According to HSE06-D3(BJ)//r2SCAN+rVV10, the reaction Ru(EtCp)* + H2 → RuH* + EtCpH on hydroxylated monoclinic ZrO2(-111), with 4.5 bridging OH per nm², carrying the product of O-H* + Ru(EtCp)(dmpd) → O-Ru(EtCp)* + Hdmpd (1.33 nm² cell) (remark: not checked against measurements; a barrierless path may exist; from a constrained structure, not a true saddle) has a transition-state energy (relative to the separated reactants) of 0.09 eV.
At the r2SCAN+rVV10 level, MoF6 adsorbed on bare a-HfO₂ (1.19 nm² supercell) (remark: a lower, reacted state exists; includes a rearrangement of the surface; one patch of a glass that a learned potential made) shows a shortest distance from the molecule's Mo to the surface's O of 1.72 Å, a shortest distance from the molecule's F to the surface's Hf of 2.14 Å, an elongation of the molecule's most stretched Mo-F bond on adsorption of 17 % and a net Bader charge of the adsorbed molecule of -0.74 e.
According to optB88-vdW//r2SCAN+rVV10, HfCl4 adsorbed on a full inhibitor layer of octylphosphonic acid (bound by OctPO3H2 → PC8H18O3* + ½ H2; 5.7 per nm²), less one molecule per cell, on clean Ru(0001) surface (1.57 nm² supercell) (remark: not checked against measurements; the adsorbed precursor has a lower state, perhaps behind a barrier; the reference layer relaxed to a lower form) has a molecular adsorption energy (negative if bound) of -0.74 eV.
At the r2SCAN+rVV10 level, a full inhibitor layer of aniline (bound by aniline + OH* → C6H6N* + H2O) on GaN(0001) with every outermost Ga atom capped, 75% by OH and 25% by H₂O (A = 1.05 nm², θ = 2.9 molecules nm⁻²) (remark: sensitive to the site; some protons have moved; the slab has a lower form; this layer may not form) shows a mean length of the N-Ga bonds to the surface of 2.09 Å, a mean Bader charge of a molecule's largest adsorbed fragment of 0.14 e and a change in the cell's dipole moment from the uninhibited surface (positive if its positive end points outward) of 0.29 e Å.
At the ωB97M-V//r2SCAN+rVV10 level, the reaction Ru(C5H5)(CO)2* + H2 → RuH(CO)2* + CpH on amorphous Ta2O5 with 4.7 OH per nm², carrying the product of O-H* + RuCpEt(CO)2 → O-Ru(C5H5)(CO)2* + C2H6 (1.27 nm² cell) (remark: not checked against measurements; a higher saddle may lie on the way; one patch of a glass that a learned potential made; the slab has a lower form) shows an activation barrier (from the adsorbed state) of 1.35 eV and a transition-state energy (relative to the separated reactants) of 1.25 eV.
At the transition-state theory on optB88-vdW//r2SCAN+rVV10 level, H2 adsorbed on a full inhibitor layer of (dimethylamino)dimethyl(octyl)silane (bound by SiMe2(nOct)(NMe2) + H* → SiC10H23* + C2H7N; 2.8 per nm²) on amorphous SiO2 with 4.1 OH per nm² (1.45 nm² cell, gas at 10 Pa) (remark: r2SCAN+rVV10 missed its lab check on layers' densities and losses; one patch of a glass that a learned potential made; the reference surface relaxed to a lower form; the slab has a lower form) shows a log10 of the equilibrium fractional coverage by the intact molecule, ignoring reactions (250 °C) of -8.6.
At the optB88-vdW//r2SCAN+rVV10 level, the reaction [C5H7O2]* + RuCpEt(CO)2 → Et* + [C5H7O2]Ru(C5H5)(CO)2* (RuCpEt(CO)2 = dicarbonyl(cyclopentadienyl)(ethyl)ruthenium) at a full inhibitor layer of acetylacetone (enol) (bound by Hacac → C5H7O2* + ½ H2; 3.4 per nm²) on TiN (100), bare (1.78 nm² supercell) (remark: not checked against measurements; from a constrained structure, not a true saddle) shows a transition-state energy (relative to the separated reactants) of 4.25 eV.
According to transition-state theory on optB88-vdW//r2SCAN+rVV10, the reaction MoF6 → MoF4* + F* + F* at a full inhibitor layer of pyridine (bound by pyridine → C5H4N* + ½ H2; 4.6 per nm²) on clean Mo(110) surface (in-plane cell area 1.54 nm², pressure of the gas 10 Pa) (remark: not checked against measurements; each molecule is taken to wait as the bound ion; from a constrained structure, not a true saddle; the adsorbed precursor is ionized, so this holds only at about one per cell; the inhibitors move aside, over an unknown barrier; the top may be a constrained point on the way into the layer; with estimated vibrations) has a Arrhenius activation energy of the reaction from the adsorbed state (400 °C) of 0.95 eV, a log10 of the rate constant of the reaction from the adsorbed state in s⁻¹ (400 °C) of 5.1 and a log10 of the forward rate per site in s⁻¹, ignoring the reverse reaction (400 °C) of 4.1.
According to transition-state theory on rev-vdW-DF2//r2SCAN+rVV10, the reaction AlHMe2 → AlMe2* + H* (AlHMe2 = hydridodimethylaluminium) at a full inhibitor layer of aniline (bound by aniline → C6H6N* + ½ H2; 5.4 per nm²), less one molecule per cell, on clean Cu(111) surface (in-plane cell area 1.48 nm², pressure of the gas 10 Pa) (remark: not checked against measurements; assumes that the H is carried off; with estimated vibrations) has a log10 of the net rate per site in s⁻¹, ignoring competing reactions (150 °C) of 4.5, a log10 of the net rate per site in s⁻¹, ignoring competing reactions (250 °C) of 4.5 and a log10 of the net rate per site in s⁻¹, ignoring competing reactions (350 °C) of 4.4.
At the transition-state theory on optB88-vdW//r2SCAN+rVV10 level, the reaction O-H* + RuCpEt(CO)2 → O-RuEt(CO)2* + CpH (RuCpEt(CO)2 = dicarbonyl(cyclopentadienyl)(ethyl)ruthenium) on OH-covered wurtzite CoO(0001) (5.7 bridging OH/nm²) as a model for the native oxide on Co (in-plane cell area 1.40 nm², pressure of the gas 10 Pa) (remark: r2SCAN+rVV10 missed its lab check on sticking probabilities; this method nearly closes the oxide's gap) shows a log10 of the net rate per site in s⁻¹, ignoring competing reactions (150 °C) of -4.6, a log10 of the net rate per site in s⁻¹, ignoring competing reactions (250 °C) of -4.1, a log10 of the net rate per site in s⁻¹, ignoring competing reactions (350 °C) of -3.8 and a log10 of the net rate per site in s⁻¹, ignoring competing reactions (450 °C) of -3.5.
At the transition-state theory on HSE06-D3(BJ)//r2SCAN+rVV10 level, the reaction Si-H* + Hf(MeCp)2Me(OMe) → Si-OMe* + HfH(MeCp)2Me (Hf(MeCp)2Me(OMe) = methoxo(methyl)bis(methylcyclopentadienyl)hafnium) on H-terminated 4H-SiC(0001) (one H per surface Si atom) (in-plane cell area 0.98 nm², pressure of the gas 10 Pa) (remark: r2SCAN+rVV10 missed its lab check on sticking probabilities; a lower path may exist; on the hexagonally stacked one of this polytype's two terraces; with estimated vibrations) shows a log10 of the rate constant of the reaction from the adsorbed state in s⁻¹ (250 °C) of -14.9.
At the HSE06-D3(BJ)//r2SCAN+rVV10 level, the reaction Ge-H* + MoOCl4 → Ge-MoOCl3* + HCl on H-covered Si₀.₅Ge₀.₅(100)-(2×1) in which both atoms of every dimer carry one H each (1.22 nm² supercell) (remark: not checked against measurements; its electronic state is in doubt; one random arrangement of the alloy) shows a reaction energy (from the separated reactants to the adsorbed products) of -0.86 eV, a reaction energy (from the separated reactants to the separated products) of -0.63 eV and a desorption energy of the gaseous product of 0.23 eV.
At the optB88-vdW//r2SCAN+rVV10 level, the reaction [C4H9O3P]H* + Ru(EtCp)2 → [C4H9O3P]Ru(EtCp)* + EtCpH (Ru(EtCp)2 = bis(ethylcyclopentadienyl)ruthenium) at a full inhibitor layer of butylphosphonic acid (bound by BuPO3H2 + OH* → PC4H10O3* + H2O; 3.8 per nm²), less one molecule per cell, on model ruthenium native oxide, disordered RuO₂ on Ru(0001), OH density 3.8 per nm² (1.57 nm² supercell) (remark: not checked against measurements; its electronic state is in doubt; one patch of a glass that a learned potential made; the reference layer relaxed to a lower form) shows a reaction energy (from the separated reactants to the adsorbed products) of 0.02 eV and a reaction energy (from the separated reactants to the separated products) of 1.23 eV.
According to r2SCAN+rVV10, bis(acetylacetonato)dioxomolybdenum adsorbed on a full inhibitor layer of aniline (bound by aniline + OH* → C6H6N* + H2O; 4.5 per nm²) on amorphous Al₂O₃ with 7.2×10¹⁴ OH/cm² (1.11 nm² supercell) (remark: crowded by its periodic images; one patch of a glass that a learned potential made; the slab has a lower form) has a shortest distance from the molecule's O to an inhibitor's H of 2.43 Å, a height of the precursor's Mo above the undisturbed layer's top heavy atom of 2.6 Å and a net Bader charge of the adsorbed molecule of -0.03 e.
According to transition-state theory on optB88-vdW//r2SCAN+rVV10, the reaction [C4H9S]* + SiH(NMe2)3 → NMe2* + [C4H9S]SiH(NMe2)2 (SiH(NMe2)3 = tris(dimethylamino)silane) at a full inhibitor layer of butanethiol (bound by BuSH → C4H9S* + ½ H2; 6.1 per nm²) on clean W(110) surface (in-plane cell area 1.48 nm², pressure of the gas 10 Pa) (remark: not checked against measurements; from a constrained structure, not a true saddle; the final products' energy is unknown; with estimated vibrations) has a log10 of the net rate per site in s⁻¹, ignoring competing reactions (150 °C) of -117.7, a log10 of the net rate per site in s⁻¹, ignoring competing reactions (250 °C) of -96.0 and a log10 of the net rate per site in s⁻¹, ignoring competing reactions (350 °C) of -81.2.
According to transition-state theory on optB88-vdW//r2SCAN+rVV10, the reaction MoO2Cl2 → MoO2Cl* + Cl* on bare Rh(111) (0.99 nm² cell, gas at 10 Pa) (remark: r2SCAN+rVV10 missed its lab check on sticking probabilities; an upper limit; its electronic state is in doubt; no saddle was found; r2SCAN+rVV10's magnetism here may be an artefact) has a log10 of the net rate per site in s⁻¹, ignoring competing reactions (150 °C) of 4.3, a log10 of the net rate per site in s⁻¹, ignoring competing reactions (250 °C) of 4.2, a log10 of the net rate per site in s⁻¹, ignoring competing reactions (350 °C) of 4.2 and a log10 of the net rate per site in s⁻¹, ignoring competing reactions (450 °C) of 3.8.